## alpha-Al2O3, point defect Ru_{i}, charge +3, spin 1/2, about C1 symmetry, nucleus: Al with 6 O at 1.85 to 1.99 Å, 3.37 Å from the atom with the most spin, the lower in isotropic coupling's size of 2 such
PBEsol on HSE06 geometries results
quadrupole coupling eQVzz/h of ²⁷Al: 1.41 MHz
net spin on the atom (in its Voronoi cell): 0.004 electrons

## w-AlN, Zr_{Al}–V_{Al} center, charge -1, spin 1/2, about C1 symmetry, nucleus: Al with 4 N at 1.86 to 1.89 Å, 1.89 Å from the atom with the most spin
HSE06 results
remark: the sign means little, as η is near 1
quadrupole coupling eQVzz/h of ²⁷Al: -4.37 MHz
field-gradient asymmetry η: 0.98